Simulation summary

Crystal & Symmetry & Case & Functional & Remark & E$_{seg}$ per Nb atom (bulk → relaxed cleavage surface, negative values weaken cohesion) [eV] & Relaxed (W$_{sep}$ − W$_{sep}$,pure)/W$_{sep}$,pure [%] \\
\hline
cubic Al & Fm-3m & cleavage fracture on a (111) plane decorated with Nb_Al substitutional defects, 3.63 Nb atoms/nm² (1 per 4 primitive surface cells), charge-neutral supercell, cleaved between atomic layers 2.30 Å apart & r2SCAN & this method missed its lab check & 0.30 & 9.2 \\